First-principles data

Calculations on a Hf-on-Zr substitution adjacent to a N-on-O substitution (Hf_Zr–N_O) in monoclinic zirconium(IV) oxide (space group #14) (charge +2, spin 1/2, on the O site with 3 Zr at a mean 2.09 Å, about C1 symmetry, nucleus: Zr with 7 O at 2.07 to 2.31 Å, 3.15 Å from the atom with the most spin) with r2SCAN on HSE06 geometries (remark: the isotropic part is numerically unsure by about 3 MHz; the isotropic part lacks core polarization; in a test radical the isotropic part was over 25% off the all-electron value) yield a ⁹¹Zr Fermi contact term A_iso of -12.4 MHz.

With DD-PBE0 on HSE06 geometries, we obtain for Co on Hf's site in HfZrO4 (space group Pc) (polar orthorhombic phase, Hf and Zr in alternate (001) planes, charge -1, spin 2, about C1 symmetry, nucleus: Zr with 7 O at 2.00 to 2.29 Å, 3.54 Å from the atom with the most spin) (remark: hardly checked against measurements for such a metal; the isotropic part is numerically unsure by about 3 MHz; the isotropic part lacks core polarization) a ⁹¹Zr Fermi contact term A_iso of -1.96 MHz.